| Compound | Space group | Case | Functional | RMS displacement of C along one axis at 298 K (r2SCAN) [Å] |
|---|---|---|---|---|
| Ti6C5 | No. 12 | element: C | r2SCAN, harmonic | 0.058 |